Computed values

Q: What does time-dependent r2SCAN give for U$_2$Ru$_3$P [R$\bar{3}$m]?
A: The main peak of electron energy loss by TDDFT is 30.7 eV.

Task: estimate the r2SCAN result for a (109)-oriented Pd$_4$Cu$_3$Al$_2$ surface [I4/mmm].
Answer: surface energy 1.59 J/m2

Task: estimate the r2SCAN result for a (11$\bar{2}$0)-oriented Rh$_6$Sn$_3$B$_2$Bi$_2$ surface [P$\bar{6}$2m].
Answer: surface energy 1.04 J/m2

Q: What does r2SCAN+rVV10 give for RbLaSe$_4$ [P4/nbm]?
A: The mean energy of the longitudinal polar phonons is 19 meV and the static permittivity behind the polarons is 9.5.

Q: What does strained cells' stresses (r2SCAN) give for chalcopyrite silver gallium selenide (temperature: 600, bands: hse06, carriers: holes, doping: 19)?
A: The longitudinal modulus, as AMSET was given it is 81 GPa.

Q: What does HSE06+D3 give for Pb2Bi2Te4S [P-3m1]?
A: The volume is 30.8 Å³/atom.

Q: What does r2SCAN give for the (100) surface of Gd4SiS3 [I4/mmm]?
A: The surface energy is 0.74 J/m2.

Task: estimate the HSE06 result for Cd2SnSiP4 [I-4].
Answer: calculated band gap 1.96 eV